First-principles data

Calculations on the surface reaction Mo(CH2CHCH2)2_ads → Mo(CH2CHCH2)(CH2CHCH)_ads + H_ads on single-crystal Mo(110) with rev-vdW-DF2 yield a r(C···H) of the scissile bond in the transition structure of 1.68 Å, a magnitude of the imaginary vibrational wavenumber at the saddle point, slab kept rigid of 975 cm⁻¹, a net Bader charge of the adsorbate at the transition state of -2.15 e and a change in forward activation energy on including zero-point energy of -0.15 eV. Calculations on the reaction MeCpH* → (MeCp)* + H* on Rh(211) (MeCpH: 1-methylcyclopentadiene) with rev-vdW-DF2 yield a r(C···H) of the scissile bond in the transition structure of 1.55 Å, a magnitude of the imaginary vibrational wavenumber at the saddle point, slab kept rigid of 815 cm⁻¹, a net Bader charge of the adsorbate at the transition state of -0.09 e and a change in forward activation energy on including zero-point energy of -0.14 eV.